{"formula": "a-InGaO (In:Ga = 2:1)", "case": "In atom (with a share of the trapped electrons; neighbours O at 2.13, 2.16, 2.23, 2.31 and 2.45 Å; nearest metal Ga at 2.72 Å; 1.86 Å from the defect) at an O vacancy (charge 0; the missing O was bonded to 2 In and 1 Ga; nearest metals Ga at 1.7 Å, In at 1.9 Å, In at 2.4 Å, In at 3.0 Å and Ga at 3.1 Å)", "xc": "r2SCAN", "remark": "not checked against measurements; a learned potential made the glass; with the core hole its sign may differ", "initial-state chemical shift of the In 1s binding energy from its mean in the defect-free film [eV]": 0.20, "defect-induced initial-state shift in the In 1s binding energy of the same atom [eV]": 0.35}
{"formula": "H interstitial adjacent to the In-terminated InAs(001)/HfO2 interface", "case": "1.8 Å into the InAs from interface 1, the upper cation-terminated (001) face of InAs against HfO2, bonded to 1 O at charge +1, bonded to 1 In at charge -1", "xc": "HSE06", "remark": "one site in one model; one charge is only metastable; its depth differs with its charge; this method missed its lab check; includes rebonding", "vertical transition level relative to the valence band maximum of InAs, q = 0 → +1 [eV]": 0.57, "reorganization energy in the final charge state, q = 0 → +1 [eV]": 1.77, "total mass-weighted displacement, +1/0 [amu^½ Å]": 15.0}